According to mBEEF, Ti3Fe2Al [P4/mmm] (remark: doubtful: a missing or small moment may come from starting with too little spin, or none) has a density of states within about 0.4 eV of the Fermi level of 0.667 states/eV per atom. At the PBEsol level, a Ti_Sc center (next to 3 As, 3 Ga and 2 Sc) in Sc10Ga3As3 [P-62m] (dopant: Ti, 5%) (remark: doubtful: the average over energy may be far from the value at the Fermi level itself, and can even change the other way) shows a density of states within about 0.4 eV of the Fermi level of 0.795 states/eV per atom. According to LDA, a Ti_Mo^{×} center in Ti2MoBi [P4/mmm] (32-site supercell) has a density of states within about 0.4 eV of the Fermi level of 0.815 states/eV per atom. According to r2SCAN, a neutral S vacancy (next to 1 Hf and 2 V) in a sheet of Hf2VS4Te2 (27-atom cell) has a density of states within about 0.4 eV of the Fermi level of 0.221 states/eV per atom, a spin polarisation near the Fermi level of 61.52 %, a net spin moment of the cell of 6.353 μB and a largest spin moment on one atom of 1.952 μB. At the r2SCAN level, a Mo_Ni^{×} center in MoCo2Ni [I4/mmm] (32-site supercell) shows a density of states within about 0.4 eV of the Fermi level of 1.006 states/eV per atom. At the PBEsol level, Y4FeGa12 [Im-3m] (remark: doubtful) shows a density of states within about 0.4 eV of the Fermi level of 0.379 states/eV per atom and a spin polarisation near the Fermi level of -24.12 %. At the rev-vdW-DF2 level, Co3Cu3Ni2 [P2/m] shows a density of states within about 0.4 eV of the Fermi level of 1.166 states/eV per atom, a spin polarisation near the Fermi level of -64.39 % and a largest spin moment on one atom of 1.619 μB. According to r²SCAN+SOC, a V_Ru^{×} center (next to 4 Nb and 4 Ti) in Ti3TaNb2Ru6 [P-3m1] (36-site supercell) has a density of states within about 0.4 eV of the Fermi level of 0.772 states/eV per atom. At the r2SCAN level, a Ga_In center (site 2 of 2) in SrLa5In4 [P4/mmm] (1-in-16 replacement) shows a density of states within about 0.4 eV of the Fermi level of 0.936 states/eV per atom. According to r²SCAN+rVV10, a Sb_Nb center (site 2 of 3) in Nb3WSeTe7 [Cm] (1-in-9 replacement) has a density of states within about 0.4 eV of the Fermi level of 0.568 states/eV per atom. At the HSE06 level, a neutral Rh vacancy (site 2 of 3) in WRh3 [C2/m] (32-atom cell) shows a density of states within about 0.4 eV of the Fermi level of 0.504 states/eV per atom. According to PBEsol, a Fe_Ti center in Ti2InN MAX phase (1-in-16 replacement) has a density of states within about 0.4 eV of the Fermi level of 0.543 states/eV per atom, a spin polarisation near the Fermi level of -5.24 %, a net spin moment of the cell of 2.596 μB and a largest spin moment on one atom of 2.181 μB. According to BEEF-vdW, a He_i^{×} center in Ba5Ag3 [Fmmm] (32-site supercell) has a density of states within about 0.4 eV of the Fermi level of 1.011 states/eV per atom. At the r2SCAN level, a V_Ni^{×} center in Li2NiO6I [R3] (40-site supercell) shows a density of states within about 0.4 eV of the Fermi level of 0.182 states/eV per atom, a net spin moment of the cell of 0.000 μB and a largest spin moment on one atom of 0.000 μB. According to r2SCAN, Sc2V3O8 [C2/m] has a density of states within about 0.4 eV of the Fermi level of 0.235 states/eV per atom, a spin polarisation near the Fermi level of 99.47 % and a largest spin moment on one atom of 1.480 μB. At the vdW-DF3-opt1 level, a neutral Ca-on-Pt antisite (5-fold site) in Ca2Pt3CuAl4 [P-4m2] (30-atom cell) shows a density of states within about 0.4 eV of the Fermi level of 0.479 states/eV per atom. At the PBEsol level, a V_Si^{×} center (next to 1 Nb, 4 Si, 5 Ti and 2 Zr) in ZrNbTi6Si8 [P2/m] (32-site supercell) shows a density of states within about 0.4 eV of the Fermi level of 0.653 states/eV per atom. According to r2SCAN, a Br_Se center (site 1 of 2) in Y8Ge3TeSe4 [R-3m] (1-in-8 replacement) has a density of states within about 0.4 eV of the Fermi level of 0.279 states/eV per atom. According to vdW-DF-C09, La5In3 [I4/mcm] has a density of states within about 0.4 eV of the Fermi level of 1.254 states/eV per atom. At the r2SCAN level, Ta3Ti2C5 [R-3m] shows a density of states within about 0.4 eV of the Fermi level of 0.278 states/eV per atom. According to r²SCAN+D3(BJ), an Al_Ga center in SrZn3Ga [I4mm] (1-in-5 replacement) has a density of states within about 0.4 eV of the Fermi level of 0.411 states/eV per atom. At the r²SCAN+D3(BJ)-ATM level, a Ga_Si center (next to 3 Mo, 5 Si and 2 W) in W3MoGe2Si6 [C2/m] (1-in-18 replacement) shows a density of states within about 0.4 eV of the Fermi level of 0.172 states/eV per atom. According to rMS-RPBEl, a V_W^{×} center in Ta2W2Ru [I4/mmm] (25-site supercell) has a density of states within about 0.4 eV of the Fermi level of 0.617 states/eV per atom. At the r2SCAN level, a V_Zn^{×} center in BaSr2Zn [P4mm] (32-site supercell) shows a density of states within about 0.4 eV of the Fermi level of 1.045 states/eV per atom.